Calculated properties

Crystal; Symmetry; Method; Calculated band gap E_g [eV]
TiNiF₈; No. 62; hybrid DFT (HSE06); 3.53
BiSr₄Li₂AsTe₂; No. 59; r²SCAN+rVV10; 1.36